Simulation summary

Task: estimate the r²SCAN+D3(BJ) result for Hg2MnTcF12 (space group C2/m) (remark: doubtful: the cell and its end members may not have kept one structure).
Answer: energy of mixing from HgTcF6 and HgMnF6 in the C2/m structure -103.7 meV/atom